LaCoNiP2 in I-4m2, (1 0 0)-oriented surface, d_slab = 3.8 Å by r2SCAN meta-GGA => average nearest-neighbor distance ⟨dNN⟩ 2.251 Å, separation of the film's two opposite outermost atomic planes 4.123 Å, minimum atomic pair distance r_min 2.094 Å
Hf3TiNi4Ga2Bi2 in C2 by HSE06 hybrid DFT => ΔEf -0.57 eV/atom
YScPd in P-62m by r2SCAN meta-GGA => cell volume per atom 23.0 Å3/atom
Be2SnSiP4 in I-4 by r2SCAN+rVV10 => ΔEf -0.36 eV/atom
Zr2TaSe5Te in P1, point defect V_Ta^{0}, 36 atoms per supercell, pure elements as reference by MACE-MPA-0 (machine-learned potential) (remark: doubtful: it includes the strain energy of another functional's geometry) => energy of formation 3.47 eV
Ga2SSeTe in Cc, (0 1 0)-oriented surface, d_slab = 10.3 Å by DFT (PBEsol) => E_vac − E_CBM 4.32 eV
Ti3TaWC5 in R3m by r2SCAN+SOC => electronic density of states near the Fermi level (within about 0.4 eV) 0.285 states/eV per atom
Fe2Ni5 in C2/c, (1 1 0)-oriented surface, d_slab = 8.0 Å by DFT (PBEsol) => work function Φ 4.71 eV